Calculated properties

When SrZrNi4P4 (C2/m) (at 9 GPa) is calculated with DFT (r2SCAN), the density of states within about 0.2 eV of the Fermi level is 0.294 states/eV per atom.
When Au5Rb (#191) (+5.4% shear deformation between [1-100] and [11-20]) is calculated with DFT (LDA), the density of states within about 0.2 eV of the Fermi level is 0.211 states/eV per atom, the energy relative to the unstrained cell is 6.985 meV/atom and the shear stress is 1.904 GPa.
When PtNiGeSi (P21/m) is calculated with DFT (LDA), the density of states within about 0.2 eV of the Fermi level is 0.373 states/eV per atom.
We ran DFT-PBE on FeMnPd6 (#123) and found that its density of states within about 0.2 eV of the Fermi level is 0.730 states/eV per atom, its spin polarisation near the Fermi level is -18.36 % and its largest spin moment on one atom is 3.911 μB.
When Al3Cu2Rh (#42) is calculated with DFT-PBE, the density of states within about 0.2 eV of the Fermi level is 0.295 states/eV per atom.
When zirconium ditelluride (#164) is calculated with PBE+D3(BJ), the density of states within about 0.2 eV of the Fermi level is 0.336 states/eV per atom and the mean Fermi velocity is 5.392 10⁵ m/s.
We ran DFT (LDA) on NiPt3Si4 (#146) and found that its density of states within about 0.2 eV of the Fermi level is 0.336 states/eV per atom.
We ran DFT (r2SCAN) on Ru3Ir (P-3m1) (+1% biaxial strain in the (11-20) plane) and found that its density of states within about 0.2 eV of the Fermi level is 0.826 states/eV per atom, its energy relative to the unstrained cell is 6.005 meV/atom and its mean in-plane stress, positive in tension is 7.080 GPa.
We ran DFT-PBEsol on B2 RuTi (biaxially strained by +3.6% in the (111) plane) and found that its density of states within about 0.2 eV of the Fermi level is 0.275 states/eV per atom, its mean Fermi velocity is 6.300 10⁵ m/s, its energy relative to the unstrained cell is 38.00 meV/atom and its mean in-plane stress, positive in tension is 11.67 GPa.
When Al2In3N2Sb3 (#44) is calculated with DFT-PBE, the density of states within about 0.2 eV of the Fermi level is 0.165 states/eV per atom.
When MnMoN2 (#194) is calculated with revPBE, the density of states within about 0.2 eV of the Fermi level is 0.409 states/eV per atom and the largest spin moment on one atom is 2.148 μB.
When Pt (Fm-3m) is calculated with DFT-PBEsol, the density of states within about 0.2 eV of the Fermi level is 1.888 states/eV per atom and the mean Fermi velocity is 4.074 10⁵ m/s.
When germanium triphosphide (#166) (at p = 2 GPa) is calculated with PBEsol+D3(BJ), the density of states within about 0.2 eV of the Fermi level is 0.207 states/eV per atom.
When Al7Pt (#47) is calculated with DFT-PBEsol, the density of states within about 0.2 eV of the Fermi level is 0.334 states/eV per atom.
When epsilon-TiH2 (I4/mmm) is calculated with revPBE, the density of states within about 0.2 eV of the Fermi level is 0.521 states/eV per atom.
When Hg2Sb2Te5 (#164) is calculated with PBE+D3(BJ) (remark: doubtful), the density of states within about 0.2 eV of the Fermi level is 0.221 states/eV per atom.